Computed values

Crystal, Space group, Functional, Formation energy from the elements [eV/atom]
KTi3NbO9, Pmn21, DFT-r2SCAN, -3.1
Hf4BN2, "Cmcm, no. 63", DFT-r2SCAN, -1.3